DFT results

| Compound | Case | Theory | Remark | Al segregation energy ΔE_seg (mid-film reference, negative when energetically preferred) [eV per Al] |
|---|---|---|---|---|
| freestanding (001)-oriented HfO2 thin film 6 cation layers thick, cut from the ferroelectric orthorhombic Pca2_1 phase | P along c, 1×2 supercell, 2 × (OH⁻ on the P+ face, H⁺ on the P− face), 1 Al_Hf and 1 F_O per 52 Å² cell, dopants in the surface cation layer of the P− face | PBEsol on r²SCAN+rVV10 geometries | the same calculation in r2SCAN+rVV10 missed its lab check; includes a rearrangement of a face with the dopants in the middle | -1.119 |